## Ta₃SbN₄O₄ (space group Cm)
PET-OMat-S (machine-learned potential) results
shear modulus (Hill average): 71.93 GPa
Young's modulus (Hill average): 193.6 GPa
Poisson's ratio (Hill average): 0.346
longitudinal speed of sound in a polycrystal: 6.228 km/s
transverse speed of sound in a polycrystal: 3.025 km/s
elastic Debye temperature: 421.8 K

## AlBN₂ (space group R3m), -0.5% strain applied along the [0001] axis
PET-MAD-S 1.6+D3(BJ) (machine-learned potential) results
energy relative to the unstrained cell: 0.448 meV/atom
uniaxial stress, positive in tension: -3.541 GPa

## Sr2TiPbO6 (space group Fm-3m)
LDA results
hole mass (harmonic mean over directions): 1.202 m_e

## MnFe₄Pt₂Ni₃ (space group Pm)
PBEsol results
remark: doubtful: it includes the strain energy of another functional's geometry
formation energy: -0.06 eV/atom

## ordered SnS₀.₂₅Se₀.₅Te₀.₂₅ (space group C2/m), lattice fixed to that of Pb₄SSe₂Te
PBEsol results
mean distance to the nearest neighbour: 3.016 Å
mean distance from the Sn site to its 6 nearest neighbours: 3.066 Å

## WZ AlAs, ε_biax = +1.2% in the (10-10) plane
PBEsol results
lowest optical phonon at the zone centre (negative if imaginary): 68.95 cm⁻¹
mean electronic relative permittivity: 9.690
experiment: unstrained AlAs (sphalerite, F-43m): electronic permittivity = 8.16 (extrapolated to high frequency)

## BiSb₃Se₃Te₃ (space group R3m), ε_biax = +0.8% in the (001) plane
PBE+D3(BJ) results
lattice constant a: 4.214 Å
lattice constant c: 57.36 Å
density: 6.745 g/cm³
mean distance to the nearest neighbour: 2.957 Å
shortest distance from Sb to its first shell of neighbours: 2.850 Å
longest distance from Sb to its first shell of neighbours: 3.174 Å

## vacancy-ordered double perovskite K₂SnCl₆ (space group Fm-3m), +2% strain applied along the [111] axis
SCAN results
theoretical smallest direct gap: 2.947 eV

## NiCuIn (space group P3m1)
PBE results
density: 8.923 g/cm³
mean distance to the nearest neighbour: 2.555 Å
lattice constant a: 4.226 Å
lattice constant c: 2.852 Å
mean distance from the Ni site to its 14 nearest neighbours: 2.890 Å

## rock salt HfC (space group Fm-3m)
PET-MAD-S 1.6 (machine-learned potential) results
volume: 12.5 Å³/atom

## PbGe7 (space group Amm2)
PBE results
remark: without LO-TO splitting
highest zone-center phonon: 258 cm-1

## Ta2W2CN3 (space group P3m1)
optB88-vdW results
theoretical band gap: 0.00 eV

## Li2ZrN2 (space group P-3m1), -1.5% uniaxial strain along [11-20]
PBEsol results
energy relative to the unstrained cell: 2.580 meV/atom
uniaxial stress, positive in tension: -5.272 GPa

## Co₄NiAl₅ (space group P4/m), ε_biax = -2.4% in the (001) plane
MEAM (force field) results
volume: 11.5 Å³/atom

## CrCoNi₂B₄ (space group Pm), ε_biax = +0.75% in the (001) plane
MACE-MPA-0 (machine-learned potential) results
volume: 8.1 Å³/atom

## NbVN₂ (space group Pmm2), ε_biax = +0.8% in the (001) plane
PBE results
volume: 9.9 Å³/atom

## Pb₂Si₃ (space group C2/m)
PBEsol results
volume: 26.7 Å³/atom

## hexagonal perovskite BaVS₃
r2SCAN results
formation energy: -1.66 eV/atom

## ScNbC₂ (space group P4/mmm)
r2SCAN results
theoretical band gap: 0.00 eV

## ordered Hf₀.₅Ti₀.₅O₂ (space group Pmmm), -3.6% [100] uniaxial strain, lateral dimensions fixed
r2SCAN results
mean distance to the nearest neighbour: 1.973 Å
shortest distance from Ti to its first shell of neighbours: 1.948 Å
longest distance from Ti to its first shell of neighbours: 2.033 Å

## Sr₂HfRuO₆ (space group C2/m), ε_biax = +0.5% in the (100) plane
PBEsol results
longest distance from O to its first shell of neighbours: 2.054 Å
strain normal to the (100) plane: -0.248 %

## Ag₇Cu₅Sn₃Sb (space group Pmm2)
PBE results
volume: 17.7 Å³/atom

## AuAgPb₃ (space group C2), -3% strain applied along the [001] axis
PBEsol results
volume: 25.2 Å³/atom

## Ta₆WSi₇ (space group C2/m)
SCAN results
remark: doubtful: it includes the strain energy of another functional's geometry
formation energy: -0.05 eV/atom